With r2SCAN+rVV10//rev-vdW-DF2, we obtain for atomic I on Si-terminated tetragonal MoSi$_{2}$(112) with 1.8 C$_{6}$H$_{6}$ per nm² preadsorbed (1.65 nm² cell) (remark: the same calculation in rev-vdW-DF2 missed its lab check on clean surfaces; an adsorbed state may be short-lived) an adsorption energy (negative if bound) of -2.62 eV.
Calculations on Co(acac)2 adsorbed on Co/Si-terminated CoSi(100) precovered with 5.1 CH3 per nm² (1.56 nm² cell, acac: acetylacetonate) with rev-vdW-DF2 (remark: this method missed its lab check on clean surfaces) yield an adsorption energy (negative if bound) of -0.71 eV.
Calculations on CH$_{4}$ on α-quartz SiO$_{2}$(0001) with 9.7 F per nm² (coverage 0.70 per nm², intact) with RPBE-D3//r2SCAN+rVV10 (remark: not checked against measurements) yield an adsorption energy (negative if bound) of -0.12 eV.
With r2SCAN+rVV10//rev-vdW-DF2, we obtain for NH$_{3}$ adsorbed on the Rh(211) surface with 1.7 preadsorbed Cp ligands per nm² (1.78 nm² cell) (remark: the same calculation in rev-vdW-DF2 missed its lab check on clean surfaces; the search may have missed a lower arrangement of the layer; the slab's lower magnetic state isn't used) an adsorption energy (negative if bound) of -1.12 eV.
With rev-vdW-DF2//r2SCAN+rVV10, we obtain for AlMe2(OiPr) adsorbed on bare hexagonal La2O3(0001) (coverage 0.83 per nm², intact) (remark: not checked against measurements; counts from the monomer, though the vapour can be largely dimers) an adsorption energy (negative if bound) of -2.67 eV.
Calculations on atomic I adsorbed on Ru(0001) precovered with 6.9 Cl per nm² (1.02 nm² cell) with r2SCAN+rVV10//rev-vdW-DF2 (remark: the same calculation in rev-vdW-DF2 missed its lab check on clean surfaces) yield an adsorption energy (negative if bound) of -2.46 eV and a change in adsorption energy from the clean surface (positive if weaker) of 1.44 eV.
With optB88-vdW//rev-vdW-DF2, we obtain for atomic Cl on mixed-terminated (Al/Rh) RhAl(110) precovered with 4.9 AlCl species per nm² (1.01 nm² cell) (remark: the same calculation in rev-vdW-DF2 missed its lab check on clean surfaces; an adsorbed state may be short-lived) an adsorption energy (negative if bound) of -3.18 eV and a change in adsorption energy from the clean surface (positive if weaker) of 0.32 eV.
With HSE06-D3//r2SCAN+rVV10, we obtain for CHF$_{3}$ on Si$_{0.5}$Ge$_{0.5}$(100) with mixed Si–Ge dimers, OH on the Si end and H on the Ge end, on alternate sides of the row (coverage 0.82 per nm², intact) (remark: not checked against measurements; one random arrangement of the alloy) an adsorption energy (negative if bound) of -0.28 eV.